Calculated properties

Within r2SCAN+rVV10, the (001) face of W2O3I4 (space group C2/m) is found to have a surface energy γ of 0.13 J m⁻².
The (210) face of Heusler Co2MnGa was studied in r²SCAN, where its surface energy γ equals 2.12 J m⁻².
Within r²SCAN, the (100) surface of Sr2La2MgSn3O12 (space group P1) (remark: may be polar) is found to have a surface energy γ of 1.41 J m⁻².
Within r²SCAN, the (110) face of TaNi4Al3 (space group Im-3m) (nonmagnetic calculation) is found to have a surface energy γ of 1.75 J m⁻².
Within r²SCAN, the (010) face of Th3Cd2C (space group Cmmm) is found to have a surface energy γ of 0.92 J m⁻².
Within r2SCAN+rVV10, the (10-14) face of YAgS2 (space group R3m) (remark: may be polar) is found to have a surface energy γ of 0.68 J m⁻².
The (10-3) surface of Ca3CoNb2O9 (space group P21/c) was studied in r²SCAN, where its surface energy γ equals 1.20 J m⁻².
Within GGA-PBEsol, the (131) surface of BaCuSn2 (space group Cmcm) is found to have a surface energy γ of 0.64 J m⁻².
The (0001) surface of CuSb (space group P63/mmc) was studied in r²SCAN, where its surface energy γ equals 0.54 J m⁻².
The (33-1) surface of Hg2BeTe3 (space group Cc) was studied in r²SCAN, where its surface energy γ equals 0.21 J m⁻².
The (010) surface of TmTaO4 (space group P2/c) was studied in r2SCAN+rVV10, where its surface energy γ equals 1.07 J m⁻².
The (210) face of NdRhCu (space group Pnma) was studied in r²SCAN, where its surface energy γ equals 1.14 J m⁻².
The (103) face of ScZr2N2 (space group Immm) was studied in r²SCAN, where its surface energy γ equals 1.46 J m⁻².
The (110) face of Sc2S (space group P4/nmm) was studied in r²SCAN, where its surface energy γ equals 0.90 J m⁻².
The (101) face of orthorhombic perovskite sodium tantalum oxide (space group Pnma) was studied in r²SCAN, where its surface energy γ equals 1.10 J m⁻².
The (111) face of LaPd3S4 (space group Pm-3n) was studied in r²SCAN, where its surface energy γ equals 0.90 J m⁻².
Within r²SCAN, the (001) face of Y2InSn3 (space group Amm2) is found to have a surface energy γ of 0.76 J m⁻².
The (171) face of Ti2CuGe4 (space group Cmcm) was studied in r²SCAN, where its surface energy γ equals 1.30 J m⁻².
Within r²SCAN, the (105) face of La2Mn2O3Se2 (space group I4/mmm) (remark: may be polar) is found to have a surface energy γ of 0.98 J m⁻².
Within r²SCAN, the (100) surface of SrLa5In6 (space group Immm) is found to have a surface energy γ of 0.81 J m⁻².
Within r²SCAN, the (111) face of CoOs3 (space group Pm-3m) (nonmagnetic calculation) is found to have a surface energy γ of 2.62 J m⁻².
The (111) face of L12 PdCu3 was studied in r²SCAN, where its surface energy γ equals 1.51 J m⁻².
The (0001) face of Fe3Ni13 (space group P-6m2) was studied in r²SCAN, where its surface energy γ equals 2.12 J m⁻².
The (10-11) face of PrAgAl2 (space group R-3m) was studied in r²SCAN, where its surface energy γ equals 1.21 J m⁻².
The (221) face of ThWB4 (space group Cmmm) was studied in r²SCAN, where its surface energy γ equals 2.34 J m⁻².
The (121) face of DyScS3 (space group Pnma) was studied in r²SCAN, where its surface energy γ equals 0.74 J m⁻².
The (210) surface of MgCd3S4 (space group P-43m) was studied in r²SCAN, where its surface energy γ equals 0.64 J m⁻².
Within r2SCAN+rVV10, the (120) face of NaAsS2 (space group P2_1/c) is found to have a surface energy γ of 0.30 J m⁻².
Within r²SCAN, the (112) face of Cu2ZnGeTeS3 (space group P1) (remark: may be polar) is found to have a surface energy γ of 0.47 J m⁻².
Experiment gives TiO2 (rutile, P42/mnm) a mean surface energy of 2.2 J/m² (anhydrous surface). Within r²SCAN, the (010) face of titania-II (space group Pbcn) is found to have a surface energy γ of 1.11 J m⁻².
The (101) surface of BaMg4Ag (space group Pmma) was studied in r²SCAN, where its surface energy γ equals 0.66 J m⁻².
The (110) face of Fe2NiB (space group Pnma) was studied in r²SCAN, where its surface energy γ equals 2.58 J m⁻².